pristine platinum (111) surface, one impact of a neutral 6.8 eV Xe atom, incident at 45° from the normal, on a line that passes 1.37 Å from Pt at the top and 0.74 Å from Pt at the top, slab at 0 K by r²SCAN molecular dynamics (remark: one trajectory, not a mean) -> maximum Xe penetration depth (measured from the highest target atom, negative above it) -1.99 Å, nearest approach of the impinging particle to any platinum atom 2.16 Å, energy of the most energetic Pt recoil in the target 1.55 eV